Computed values

We ran LAK ΔSCF on r²SCAN geometries on a Ga atom (neighbours O at 1.80, 1.83 and 1.84 Å; H at 1.66 Å; nearest metal Zn at 2.91 Å; 1.66 Å from the defect) at an O vacancy holding one H (charge +1; as H on metal; the missing O was bonded to 1 In, 1 Ga and 1 Zn; nearest metals Ga at 2.0 Å, Zn at 2.0 Å, In at 2.5 Å, Zn at 3.2 Å and In at 3.4 Å) in amorphous InGaZnO4 (remark: not checked against measurements; a learned potential made the glass; without the cell's charged background, about 0.2 eV higher per unit of positive charge) and found that its XPS chemical shift ΔEb of the Ga 2p level relative to its mean in the defect-free film is -0.12 eV.